DFT results

Compound; Space group; Case; Theory; Remark; Result
BN; F-43m; S on N's site next to Si on B's site, charge 0, atom: N with 2 B at 1.42 Å and 1 Si at 1.64 Å, 1.6 Å from the defect; PBEsol ΔSCF on r2SCAN geometries; such values missed their lab check; change in nitrogen 1s binding energy from its perfect-crystal value -2.65 eV
pristine GaN (101̄0) facet; -; "N atom (in H7NSi3; bonded to 3 Si) of reacted trisilylamine (split into H7NSi3 (on N) and 2 × H (on Ga)), adsorbed at a surface density of 1.01 × 10¹⁴ per cm²"; PBEsol ΔSCF on r2SCAN+rVV10 geometries; "not checked against measurements; other products may be lower"; EB(N 1s) − EB(N 1s of N bonded to 3 Si in gas-phase SiH₃(NSi₂H₆)) -0.70 eV
hydroxylated m-ZrO₂(1̄11) at a bridging OH coverage of 4.5 nm⁻²; -; N atom (bonded to H and 2 C) of intact adsorbed imidazole, adsorbed at a surface density of 0.75 × 10¹⁴ per cm²; PBEsol ΔSCF on r2SCAN+rVV10 geometries; not checked against measurements; core-level N 1s binding-energy shift (relative to N bonded to H and 2 C in gaseous imidazole) -0.24 eV
monoclinic HfO2; P21/c; Ti on Hf's site next to interstitial N, charge +3, atom: N with 3 O at 1.40 to 1.44 Å, 1 Ti at 2.29 Å and 2 Hf at 2.84 to 2.88 Å, part of the defect; HSE06 ΔSCF on r2SCAN geometries; such values missed their lab check; N 1s core-level binding energy shift relative to substitutional N on the O site in charge state -1 9.83 eV
anatase TiO₂(001) hydroxylated to 4.7 terminal OH groups/nm²; -; "N atom (in C6H18N3Zr; bonded to 2 C and Zr) of the adsorbed product of the step O-H* + Zr(NMe2)4 → O-Zr(NMe2)3* + HNMe2, adsorbed at a surface density of 0.78 × 10¹⁴ per cm²"; HSE06 ΔSCF on r2SCAN+rVV10 geometries; "not checked against measurements; the real surface's full reconstruction is left out; the product may have lower forms"; N 1s core-electron binding energy shift (ΔCEBE) from N attached to 2 C and one Zr in gaseous Zr(N(CH3)2)4 0.19 eV
Ru(0001), with a quarter layer of O in hcp hollows (2×2); -; "N atom (in C8H20N2Si; bonded to 2 C and Si, and to Ru of the surface) of reacted SiH2(NEt2)2 (split into C8H20N2Si (on O and Ru) and 2 × H (on Ru)), coverage 0.57 per nm²"; RPBE ΔSCF on r2SCAN+rVV10 geometries; "not checked against measurements; other products may be lower"; core-level N 1s binding-energy shift (relative to N bonded to 2 C and Si in gaseous SiH2(NEt2)2, after adding the adsorbate-free surface's work function) 0.09 eV
adsorbate-free Si(100) with buckled Si-Si dimers in a p(2×2) arrangement; -; N atom (bonded to 2 C and Ta) of intact adsorbed Ta(NtBu)(NEt2)3, adsorbed at a surface density of 0.42 × 10¹⁴ per cm²; r2SCAN ΔSCF on r2SCAN+rVV10 geometries; "not checked against measurements; at best metastable, as a reacted form is lower"; "N 1s chemical shift referenced to N bonded to 2 C and Ta in gaseous tert-butylimidotris(diethylamido)tantalum 0.49 eV; initial-state part of the N 1s shift (relative to N bonded to 2 C and Ta in gaseous Ta(NtBu)(NEt2)3) 2.01 eV; final-state (screening) part of the N 1s shift (relative to N bonded to 2 C and Ta in gaseous Ta(NtBu)(NEt2)3) -1.52 eV"
α-cristobalite SiO₂(101) with 4.9 Q³ silanols/nm²; -; "N atom (in C6H17N3Zr; bonded to 2 C and Zr; N-C 1.35 to 1.46 Å, N-Zr 2.10 Å) of the adsorbed product of the step O-Zr(NMe2)3* + H → O-Zr(NMe2)2(NMeCH2)* + H2 (earlier: Zr(NMe2)4 binds at O-H and loses NMe2 as HNMe2), adsorbed at a surface density of 0.61 × 10¹⁴ per cm²"; PBEsol ΔSCF on r2SCAN+rVV10 geometries; "not checked against measurements; the product may have lower forms"; N 1s core-electron binding energy shift (ΔCEBE) from N attached to 2 C and one Zr in gaseous Zr(N(CH3)2)4 0.71 eV
surface-hydroxylated (0001) α-Al₂O₃ (areal density of bridging OH = 15.3 nm⁻²); -; "N atom (in a molecule with no bond to the surface; bonded to 2 C and W; one of 2 alike) of intact adsorbed W(NtBu)2(NMe2)2, adsorbed at a surface density of 0.73 × 10¹⁴ per cm²"; PBEsol ΔSCF on r2SCAN+rVV10 geometries; not checked against measurements; N 1s CLS vs. N bonded to 2 C and W in the free W(NtBu)2(NMe2)2 molecule -0.73 eV
β-Si₃N₄ (0001) facet functionalized with OH at 6.0/nm² and NH at 6.0/nm²; -; "N atom (in C11H24HfN3; bonded to 2 C and Hf; N-C 1.45 Å, N-Hf 2.03 Å) of reacted HfCp(NMe2)3 (turned into C11H24HfN3 (with H from the slab, on O)), adsorbed at a surface density of 0.67 × 10¹⁴ per cm²"; PBEsol ΔSCF on r2SCAN+rVV10 geometries; "not checked against measurements; the surface is metastable, as it has a lower form; other products may be lower"; core-level N 1s binding-energy shift relative to N bonded to 2 C and Hf in gaseous HfCp(NMe2)3, a mean over 3 such atoms 0.01 eV
w-aluminum nitride; -; Ge–Ga complex (Ge_{Al}–Ga_{Al}), charge -1, atom: N with 2 Al at 1.85 to 1.87 Å, 1 Ga at 1.94 Å and 1 Ge at 2.01 Å, 1.9 Å from the defect; r2SCAN ΔSCF; such values missed their lab check; "change in nitrogen 1s binding energy from its perfect-crystal value -0.61 eV; initial-state contribution to the N 1s core-level shift relative to the perfect crystal -0.09 eV; final-state contribution to the N 1s core-level shift relative to the perfect crystal -0.52 eV"
Al₀.₂₅Ga₀.₇₅N with Si₃N₄ films on its polar faces; -; "N atom (bonded to 1 H at 1.02 Å and 2 Si at 1.75 to 1.81 Å; 2.7 Å from the defect's centre; 2.2 Å into the amorphous Si3N4 from the interface at the N face (000-1) of Al0.25Ga0.75N) at an N vacancy (charge -1; 3.7 Å into the amorphous Si3N4 from the interface at the N face (000-1) of Al0.25Ga0.75N) in a stack"; PBEsol ΔSCF on HSE06 geometries; "atoms' shifts narrowly missed their lab check; one small model of the interface; includes this model's interface dipole"; "N 1s core-level shift relative to the mean binding energy inside defect-free Al₀.₂₅Ga₀.₇₅N 0.28 eV; N 1s initial-state shift with respect to the average binding energy in the interior of the Al₀.₂₅Ga₀.₇₅N without the defect -0.29 eV; screening contribution to the N 1s core-level shift, referenced to the average inside the Al₀.₂₅Ga₀.₇₅N without the defect 0.57 eV"
adsorbate-free Ge(100) with buckled Ge-Ge dimers in a p(2×2) arrangement; -; N atom (bonded to 2 C and Si) of intact adsorbed SiH3(NiPr2), adsorbed at a surface density of 0.78 × 10¹⁴ per cm²; r2SCAN ΔSCF on r2SCAN+rVV10 geometries; not checked against measurements; "N 1s core-level shift with respect to gaseous SiH₃(NiPr₂) (its N bound to 2 C and Si) -0.21 eV; initial-state contribution to the N 1s core-level shift relative to N bonded to 2 C and Si in gaseous SiH₃(NiPr₂) 1.49 eV; ΔEFS(N 1s) vs. N(2 C, Si) in SiH₃(NiPr₂)(g) -1.70 eV"
pristine TiN (100) facet; -; "N atom (in C2H6N; bonded to 2 C, and to Ti of the surface) of the adsorbed product of the step Zr(NMe2)4 → Zr(NMe2)3* + NMe2*, adsorbed at a surface density of 0.86 × 10¹⁴ per cm²"; PBEsol ΔSCF on r2SCAN+rVV10 geometries; "not checked against measurements; the program warned about the relaxation's electronic state; the product may have lower forms; the hole is probably overscreened in this small cell"; N 1s binding energy plus the adsorbate-free surface's work function, minus the 1s binding energy of N bonded to 2 C and Zr in gas-phase Zr(NMe2)4 -2.05 eV
amorphous InGaZnO4 with 6.9 OH per nm²; -; "N atom (in C8H18N2W; bonded to C and W) of the adsorbed product of the step O-H* + O-W(NtBu)2(NMe2)* → (O)2W(NtBu)2* + HNMe2 (earlier: W(NtBu)2(NMe2)2 binds at O-H and loses NMe2 as HNMe2), coverage 0.86 per nm²"; PBEsol ΔSCF on r2SCAN+rVV10 geometries; "not checked against measurements; one small patch, and a learned potential made the glass; the surface is metastable, as it has a lower form; the product may have lower forms"; core-level N 1s binding-energy shift (relative to N bonded to C and W in gaseous W(NtBu)2(NMe2)2) -0.17 eV
adsorbate-free Ir (111) facet; -; "N atom (in C9H17N2Zr; bonded to 2 C and Zr, and to Ir of the surface; one of 2 alike) of reacted ZrCp(NMe2)3 (split into C9H17N2Zr (on Ir) and C2H6N (on Ir)), adsorbed at a surface density of 0.98 × 10¹⁴ per cm²"; r2SCAN ΔSCF on r2SCAN+rVV10 geometries; "not checked against measurements; other products may be lower"; "core-level N 1s binding-energy shift (relative to N bonded to 2 C and Zr in gaseous ZrCp(NMe2)3, a mean over 3 such atoms, after adding the adsorbate-free surface's work function) 1.41 eV; initial-state part of the N 1s shift (relative to N bonded to 2 C and Zr in gaseous ZrCp(NMe2)3, a mean over 3 such atoms, after adding the adsorbate-free surface's work function) 3.71 eV; final-state (screening) part of the N 1s shift (relative to N bonded to 2 C and Zr in gaseous ZrCp(NMe2)3, a mean over 3 such atoms, after adding the adsorbate-free surface's work function) -2.30 eV"